Simulation summary

According to HSE06, phosphorus in an interstitial position (P_i) in YAG (yttrium aluminium garnet) has a distance between P and its nearest neighbor O in the +5 charge state of 1.53 angstrom, a distance between P and its nearest neighbor O in the +3 charge state of 1.58 angstrom, a distance between P and its nearest neighbor O in the +1 charge state of 1.62 angstrom and a distance between P and its nearest neighbor O in the -1 charge state of 1.82 angstrom.

According to DD-RSH-CAM, a phosphorus-for-oxygen substitution (P_O) in α-gallium sesquioxide has a distance between P and its nearest neighbor O in the +7 charge state of 1.51 angstrom, a P off-site displacement, q = +7 of 2.27 angstrom, a distance between P and its nearest neighbor O in the +5 charge state of 1.52 angstrom, a P off-site displacement, q = +5 of 1.42 angstrom, a distance between P and its nearest neighbor O in the +4 charge state of 1.58 angstrom and a P off-site displacement, q = +4 of 1.41 angstrom.